DFT results

Ti4NiGaN2 [P-6m2], (11-20) surface, 4.4 Å film by r2SCAN+rVV10 (remark: doubtful: it includes the strain energy of another functional's geometry) → γ$_{surf}$ 2.47 J/m2
chalcopyrite CdGeAs$_{2}$, substitutional Te impurity at the As site, 1 out of 16 by DFT-PBEsol → substitution energy E$_{sub}$ 0.43 eV
Sc$_{4}$Cu$_{4}$Al$_{4}$InSn$_{3}$ [No. 71] by DFT (r2SCAN) → average distance from In to its 12 nearest neighbors 2.919 angstrom
ScIn$_{2}$N$_{3}$ [No. 164], (10-10) face, slab thickness = 5.6 Å by DFT (LDA) → workfunction 5.42 eV